Computed values

* two-atom system of uncharged K and Pt in free space, lowest state found, E(AB) − E(A) − E(B): scalar-relativistic CCSD(T) (remark: not checked against measurements; lacks spin-orbit coupling, which matters here) interaction energy ΔE_int at 1 Å 145.2 eV, interaction energy ΔE_int at 1.1 Å 91.56 eV, interaction energy ΔE_int at 1.2 Å 58.07 eV, interaction energy ΔE_int at 1.3 Å 36.53 eV, interaction energy ΔE_int at 1.4 Å 22.55 eV, interaction energy ΔE_int at 1.5 Å 13.51 eV
* a-SiO₂ with an OH site density of 4.1 sites/nm², reaction [C11H19O2]* + Mo(CO)6 → [C11H19O2]Mo(CO)5* + CO at a full inhibitor layer of 2,2,6,6-tetramethyl-3,5-heptanedione (enol) (bound by Hthd + OH* → C11H19O2* + H2O; 1.4 per nm²), less one molecule per cell,, A = 1.45 nm² per cell: ωB97M-V//r2SCAN+rVV10 (remark: not checked against measurements; one patch of a glass that a learned potential made; other bonds change too; the slab has a lower form) reaction energy before product desorption, relative to the separated reactants 0.86 eV, overall energy change of reaction from isolated reactants to isolated products 1.12 eV
* amorphous 1:4:1 indium-gallium-zinc oxide, O vacancy holding one H (charge 0; as H on metal; the missing O was bonded to 1 In, 1 Ga and 2 Zn; nearest metals Zn at 1.7 Å, Zn at 1.9 Å, Ga at 2.2 Å, In at 2.4 Å and Ga at 3.5 Å): LAK on r2SCAN geometries (remark: not checked against measurements; a learned potential made the glass; this form is never the stable one in HSE06) standard deviation of the full EPR spectrum due to In, Ga and H hyperfine splittings 71.8 mT, second-moment width √M2 of the full In, Ga and H ESR hyperfine envelope omitting the nucleus with the largest share of M2 11.7 mT, normalized participation ratio of the spin density (~170-atom cell) 0.040
* amorphous 1:1:2 indium-gallium-zinc oxide, Zn atom (with a share of the trapped electrons; neighbours O at 2.01, 2.15 and 2.22 Å; nearest metal Ga at 2.45 Å; 1.81 Å from the defect) at an O vacancy (charge 0; the missing O was bonded to 1 In, 1 Ga and 2 Zn; nearest metals Zn at 1.8 Å, Ga at 2.1 Å, In at 2.5 Å, Zn at 2.6 Å and Zn at 2.9 Å): r2SCAN meta-GGA (remark: not checked against measurements; a learned potential made the glass; with the core hole its sign may differ) initial-state Zn 1s binding energy relative to the average for zinc in the defect-free film 0.84 eV, defect-induced initial-state shift in the Zn 1s binding energy of the same atom 1.03 eV
* third transition state in the aqueous cleavage of the Si-O bond of Si(OSiH3)2(OCH3)-OSiH3 (a cluster model of SiO2) by water, 3 further explicit waters, in pure water, associative path; at this point: H transfer: B3LYP-D4/C-PCM distance between the central Si and the leaving O 1.737 Å, magnitude of the unstable-mode frequency 554 cm^-1
* hydroxylated monoclinic ZrO₂(1̄11) facet bearing 4.5 bridging OH groups per square nanometer, tetrakis(dimethylamido)hafnium adsorbed on a full inhibitor layer of butanethiol (bound by BuSH + OH* → C4H9S* + H2O; 3.0 per nm²), less one molecule per cell,, A = 1.33 nm² per cell: HSE06-D3(BJ)//r2SCAN+rVV10 (remark: not checked against measurements) energy of molecular adsorption, with negative values meaning bound -1.62 eV
* bare W(110), reaction Ru(tmm)(CO)3 → Ru(tmm)(CO)3* (between the inhibitors; Ru(tmm)(CO)3 = tricarbonyl(trimethylenemethane)ruthenium) at a full inhibitor layer of butanal (bound by butanal → C4H7O* + ½ H2; 4.0 per nm²), less one molecule per cell,, 1.48 nm² cell, gas at 10 Pa: transition-state theory on optB88-vdW//r2SCAN+rVV10 (remark: not checked against measurements; from a constrained structure, not a true saddle; the inhibitors move aside, over an unknown barrier; the top may be a constrained point on the way into the layer; with estimated vibrations) log₁₀ of the net reaction rate per surface site (s⁻¹) at 150 °C, side reactions ignored -7.8, log₁₀ of the net reaction rate per surface site (s⁻¹) at 250 °C, side reactions ignored -7.0, log₁₀ of the net reaction rate per surface site (s⁻¹) at 350 °C, side reactions ignored -6.4
* product adduct in the gas-phase ligand-exchange reaction of MoOF₄ with Al(CH₃)₂Cl to give MoOClF₃ and Al(CH₃)₂F, multiplicity: singlet: ωB97X-V molybdenum–fluorine distance for the bond that the reaction cleaves 2.21 Å, bond order (Mayer) of the Mo–F bond broken on going from reactants to products 0.32, aluminum–chlorine distance for the bond that the reaction cleaves 3.68 Å, bond order (Mayer) of the Al–Cl bond broken on going from reactants to products 0.00, Mo-Cl bond distance (bond that forms during the reaction) 2.26 Å, Mayer bond order of the Mo–Cl bond formed in the reaction 1.20
* single Ge_Ir defect on a site 4.6 Å under the stepped (211) surface of Ir: rev-vdW-DF2 (remark: this method missed its lab check on pure metals) substitutional energy of Ge at the Ir site (μ_Ge and μ_Ir from the pure solids) 0.62 eV
* F-covered Ru(0001) at a coverage of 7.9 F atoms/nm², starting from the clean surface, reaction HF(g) → F(surface) + 1/2 H2(g), surface area of 0.76 nm² per cell: r2SCAN+rVV10 (remark: this method missed its lab check) integral reaction energy at this coverage, averaged from zero coverage -0.46 eV
* p(2×2) asymmetric-dimer reconstruction of clean Si(100), C atom (bonded to O and S, and to Si of the surface) of intact adsorbed COS, surface coverage 0.85 nm⁻²: r2SCAN ΔSCF on r2SCAN+rVV10 geometries (remark: not checked against measurements; partly dissociated, with a bond stretched by over 18%) initial-state part of the C 1s shift (relative to C bonded to O and S in gaseous COS) -0.91 eV
* amorphous Ga2O3, O atom (bonded to 4 Ga at 2.00 to 2.05 Å), defect-free, quenched sample 4: LAK on r2SCAN geometries (remark: such values missed their lab check; a learned potential made the glass) ¹⁷O quadrupole coupling C_Q (eQV_zz/h) -1.12 MHz
* gaseous MoO(NH2)⁻, triplet, anion of: amidooxomolybdenum: PBE0-D3(BJ)//ωB97X-D3(BJ) electronic spin-state splitting E_quintet − E_triplet 0.06 eV
* gaseous TiF4(NH2Me): PBE0-D3(BJ) dipole moment of the molecule, μ 5.41 D, HOMO eigenvalue -9.35 eV, computed HOMO-LUMO separation 7.14 eV, E_ZPE 203.1 kJ mol⁻¹, absolute entropy at 298 K (standard state) 401 J/(mol K), strongest infrared absorption peak, harmonic wavenumber 759 cm^-1
* SiH₂N(C(CH₃)(NCH₃))(CH₃) adsorbate on Si-terminated CoSi₂(111): rev-vdW-DF2 shortest N–Si bond length between adsorbate and surface 1.89 Å, shortest Si–Co bond length between adsorbate and surface 2.27 Å, nearest-neighbor distance from adsorbate Si to surface Si 2.76 Å, longest C-N bond length in the adsorbate 1.46 Å, d(C–C) in the adsorbate 1.50 Å, adsorbate N–Si bond length 1.86 Å
* Sn₃AuNa₂ (space group P6₃/mmc), r2SCAN-optimized geometry: r2SCAN with spin–orbit coupling ρλ along the a axis at constant λ 83.3 ×10⁻¹⁶ Ω m², ρ₀λ product along c (constant mean free path approximation) 88.2 ×10⁻¹⁶ Ω m², ρ×λ figure of merit (constant mean free path, from the isotropic average of the conductivity tensor) 84.9 ×10⁻¹⁶ Ω m²
* m-hafnium(IV) oxide, complex of interstitial Li and C at the O position, lowest-energy configuration for each charge state: DD-r2SCAN (remark: the supercell may bias an open shell's anisotropy; not checked against measurements) lowest principal elastic dipole moment at charge 0 (positive sign: defect expands the lattice) 4.2 eV, median of the three elastic dipole tensor eigenvalues for the defect with charge 0 (positive when the crystal tends to expand) 6.6 eV, largest principal value of the elastic dipole tensor in charge state 0 (positive for lattice expansion) 16.8 eV
* ZrO₂ (polar orthorhombic Pca2₁) doped with Fe on 6.25% of the cation sublattice and charge-balanced by vacancies on 1.56% of O sites, σ = 0, Zr₃₀Fe₂O₆₃ SQS (one configuration), monodomain, direction 1 = longest axis, direction 3 = +P defined from the fluorite structure: HSE06 hybrid DFT (remark: not checked against measurements) piezoelectric charge constant d33 -0.9 pm/V, piezoelectric charge constant d31 -4.8 pm/V, piezoelectric charge constant d32 -2.7 pm/V, piezoelectric charge constant d15 -4.6 pm/V, piezoelectric charge constant d24 9.6 pm/V, effective piezoelectric coefficient d33,f of a clamped film along c -2.95 pm/V
* Ir_Ru in RuAl(100) (Al-terminated, site depth 4.3 Å): BEEF-vdW on rescaled rev-vdW-DF2 geometries (remark: the same calculation in rev-vdW-DF2 missed its lab check on pure metals; run without spin, though it may be magnetic) substitutional energy of Ir at the Ru site (μ_Ir and μ_Ru from the pure solids) -0.81 eV
* gas-phase dissociative electron attachment e⁻ + 1-C6H12 → CH3CH2CH2CHCHCH2⁻ + H, parent molecule: 1-hexene: B2GP-PLYP-D3(BJ)//ωB97X-D3(BJ) (remark: not checked against measurements) minimum energy thermochemically required for the reaction at 0 K 2.99 eV
* the reaction CH3N(CH)CHCHNCH3* → CH3NCHCH* + CH3NCH* on Co/Si-terminated CoSi(100): rev-vdW-DF2 N–C distance in the transition state, breaking bond 2.10 Å, transition-state imaginary-mode wavenumber with immobile slab atoms, sign dropped 362 cm^-1, q_Bader(ads) at the TS -1.24 e, zero-point vibrational energy correction to the forward reaction barrier -0.09 eV
* Mo(110) with 5.4 Cl/nm² on the terrace, etch step *MoCl3 + *Cl → MoCl4(g) (the Mo is an adatom, and takes Cl from the terrace), surface area of 1.12 nm² per cell: r2SCAN+rVV10 (remark: the open-shell product is less sure) ΔZPE of reaction with the products at infinite separation -0.03 eV
* wurtzite Al₀.₆₇Sc₀.₃₃N doped with Si (6.25% of cation sites), charge-compensated by cation vacancies (2.08% of cation sites), zero stress, single Al₂₈Sc₁₆Si₃N₄₈ SQS, homogeneous polarization switching via the nonpolar h-BN-like phase: DFT-LDA (remark: the same calculation in r2SCAN+rVV10 missed its lab check; real films switch at far lower fields) forward-switching intrinsic Ec, from the steepest gradient of the energy–polarization path 10.0 MV/cm, backward-switching intrinsic Ec, from the steepest gradient of the energy–polarization path 12.6 MV/cm
* elementary step AlH(CH₃)₂* → AlH(CH₃)* + CH₃* on Al₃Sc(111) with mixed Al/Sc termination: optB88-vdW//rev-vdW-DF2 (remark: this method puts whole depositions too far uphill) reaction energy at infinite separation of the adsorbed species -0.20 eV
* oxygen vacancy in amorphous gallium–zinc oxide (Ga:Zn atomic ratio 1:1), structure 6, 162 atoms per cell: HSE06 (relaxed in HSE06) (remark: a learned potential made the glass; not checked against measurements) long-range diffusion barrier relative to the most stable site, q = +2 1.63 eV
* zinc-blende SiGe (space group F-43m), B on Ge's site next to interstitial H, an ordered alloy, charge -1, spin 1/2, about C3v symmetry, nucleus: Si with 1 H at 1.75 Å and 3 Ge at 2.37 Å, with the most spin: HSE06 hybrid DFT (remark: this charge is never the stable one; probably depends on the cell's size) Voronoi spin population of the atom 0.239 electrons, l = 0 projected spin population in the atom's PAW sphere 0.020 electrons, p-orbital spin population in the atom's PAW sphere 0.097 electrons
* OH-terminated 4H-SiC(0001) (one OH per surface Si atom), band of the O-H stretch of weakly hydrogen-bonded OH bonded to Si (one mode per cell) at the reacting site after the step O-H* + SiMe3(NMe2) → O-SiMe3* + HNMe2, in-plane cell area of 1.0 nm²: GGA-PBEsol (remark: not checked against measurements; an idealized termination; the product may have lower forms; rough, from few k-points) total in-plane IR intensity per cell (both components added) 240 km/mol
* short-circuited TaN(111)/Al₀.₇₅Sc₀.₂₅N(0001)/TaN(111) capacitor with a wurtzite film and Ta-terminated electrodes, single-domain film of 8 cation layers, zigzag-chain ordering of the minority cation, abrupt interfaces, rocksalt TaN coherently strained to the film: r2SCAN+rVV10 (remark: not checked against measurements) algebraically smaller principal strain of the electrode made commensurate with the film (compression negative) 3.4 %, algebraically larger principal strain of the electrode made commensurate with the film (compression negative) 4.1 %
* reaction Si(OH)₂F-OSiH₃ + HO₂⁻ (aq, Si-O cleavage, anion O-O bond kept, SiO₂ cluster model), associative pathway, 3 additional explicit waters, etchant concentration 1 mol/L: PBE0-D3(BJ)/SMD//B3LYP-D4 (remark: this method missed its lab check) overall free-energy barrier ΔG‡ (25 °C, largest climb from the reactants or any earlier minimum) 67.7 kJ mol⁻¹, decadic logarithm of the Eyring–Polanyi rate per bond in s⁻¹ at 25 °C with etchant at 1 mol dm⁻³ 0.9
* reactant complex of the gas-phase reaction HfCpCl3 + cyclo[NHSiH2NHSiH2] → Hf(cyclo[NSiH2NHSiH2])CpCl2 + HCl, singlet; second reactant: a molecular model of a silazane ring of two Si; surface modeled: silicon nitride: ωB97X-D3(BJ) H-Cl bond distance (bond that forms during the reaction) 2.83 Å, Mayer bond order of the H–Cl bond formed in the reaction 0.00
* two-atom system of uncharged Al and S in free space, lowest-energy spin-unrestricted solution found: scalar-relativistic r2SCAN twice the total spin projection (2S_z) at 0.45 Å 1, twice the total spin projection (2S_z) at 0.5 Å 1, twice the total spin projection (2S_z) at 0.6 Å 1, twice the total spin projection (2S_z) at 0.7 Å 1, twice the total spin projection (2S_z) at 0.8 Å 1, twice the total spin projection (2S_z) at 0.9 Å 1
* Hf₀.₅Zr₀.₅O₂ (polar orthorhombic Pca2₁) doped with Sr on 6.25% of the cation sublattice and charge-balanced by vacancies on 3.12% of O sites, Hf₁₅Zr₁₅Sr₂O₆₂ SQS (one configuration), (001) film, in-plane strain 0% biaxial, single domain, long axis labelled 1, polarization axis labelled 3 with its sense taken from the fluorite parent: GGA-PBEsol (remark: not checked against measurements) elastic tensor component C44 81 GPa, elastic tensor component C55 72 GPa, elastic tensor component C66 99 GPa